## wurtzite GaN, In–Si complex (In_Ga–Si_Ga), charge +1, atom: In with 4 N at 2.10 to 2.15 Å, part of the defect
PBEsol ΔSCF on r2SCAN geometries results
remark: such values missed their lab check, which had only other elements
In 3d core-level binding energy shift relative to substitutional In on the Ga site in charge state 0: 0.49 eV